Computed values

[r²SCAN molecular dynamics] reconstructed OH-terminated amorphous SiO₂ after addition of HCl at 1.4 per nm², recoil ejection of H2O from the surface, H₂O launched outward along the normal with 1.096 eV, all its atoms at one velocity, no covalent anchoring, O sitting 2.30 Å lower than the highest atom, cell area 1.45 nm², 0 K, one run (remark: may be off, as the trajectory didn't conserve energy well; a learned potential made the glass): vertical displacement of H₂O at 16.3 fs = 0.55 Å, vertical displacement of H₂O at 31.3 fs = 1.02 Å, vertical displacement of H₂O at 47.8 fs = 1.53 Å, vertical displacement of H₂O at 65.09 fs = 2.03 Å, vertical displacement of H₂O at 83.91 fs = 2.52 Å, vertical displacement of H₂O at 104.91 fs = 3.00 Å